| formula | symmetry | system | functional | result |
|---|---|---|---|---|
| rhombohedral BaSrPBr | R3m | (11-20) face, 4.5 Å thick layer | hybrid DFT (HSE06) | ionization energy 3.59 eV |
| SC16 gallium monoarsenide | Pa-3 | Cu-on-Ga substitution, substitution level 1/32 | rev-vdW-DF2 | calculated gap between filled and empty levels 0.000 eV |
| orthorhombic ScAsSe | Pnma | (001) face, 4.5 Å thick layer | DFT (r2SCAN) | electron affinity 5.13 eV |
| wolframite-type FeMoO4 | P2/c | (110) surface, 3.6 Å film | PBEsol+DMFT | calculated band gap 0.95 eV |
| trigonal InGa<sub>7</sub>Te<sub>3</sub>Se<sub>5</sub> | P3m1 | neutral missing Te atom (site 3 of 3), 48-site supercell | r2SCAN+D3(BJ) | calculated widest gap near the Fermi level 0.632 eV; calculated gap between filled and empty levels 0.632 eV |
| HfSnS2Se2 | C2 | P substituting for S (3-fold site), 1 in 8 | hybrid DFT (HSE06) | calculated widest gap near the Fermi level 0.408 eV; calculated gap between filled and empty levels 0.000 eV |
| BeSeO | P213 | - | DFT (PBEsol) | volume 11.2 Å³/atom |
| orthorhombic Ca<sub>2</sub>MgPt<sub>2</sub> | Immm | - | DFT (r2SCAN) | calculated band gap 0.00 eV |